Simulation summary

Q: What does r2SCAN give for Ga6Au6Ni2Co [R3]?
A: The formation enthalpy is -0.10 eV atom⁻¹.

Task: estimate the HSE06 result for RbGeO6I [P312].
Answer: calculated smallest direct gap 4.858 eV

Task: estimate the TM result for the (1 1 0) facet of ZrYN2 [P4/mmm] (slab thickness = 4.7 Å).
Answer: WF 2.54 eV

Task: estimate the HSE06 result for AgAlGeSe4 [I-4].
Answer: calculated max. energy gap near EF 2.380 eV and calculated electronic gap between occupied and empty levels 2.380 eV
As measured, AgAlGeSe4 (phase not stated) has a band gap of 2.02 eV.

Q: What does r2SCAN give for Sb at the Sn position in antiperovskite SnYb3O [Pm-3m] (substituted fraction x = 1/8)?
A: The lattice constant a is 4.754 Å, the average distance from the dopant site to its 12 nearest neighbors is 3.378 Å and the relative variation of the volume per atom is -0.244 %.

Task: estimate the r2SCAN result for GaIr2Sr2Si [P4mm].
Answer: lattice constant a 4.242 Å and unit cell dimension c 7.754 Å

Q: What does LDA give for the (100) surface of Au6Cu3Ga2 [P-1] (9.1 Å film)?
A: The calculated Eg is 0.00 eV.

Task: estimate the r2SCAN result for a neutral Ir vacancy in Zr2IrNi3Si4 [P-4m2] (40-atom cell).
Answer: density of states within about 0.4 eV of the Fermi energy 0.364 states/eV per atom

Task: estimate the PBEsol result for the (110) surface of FrZnI3 [Cmc21] (14.5 Å film).
Answer: ionization potential (IP) 5.44 eV

Task: estimate the HSE06 result for Ga2AlInP2Sb2 [P1].
Answer: hole effective mass (harmonic mean over directions) 0.202 m₀

Q: What does mBEEF give for Co substituting for Ru in Ru2Al3 [I4/mmm] (1 in 10) (remark: doubtful: it includes the strain energy of another functional's geometry)?
A: The energy of substitution is 0.63 eV.

Task: estimate the HSE12s result for ordered Cd0.5Hg0.5S [P3m1].
Answer: calculated smallest direct gap 1.241 eV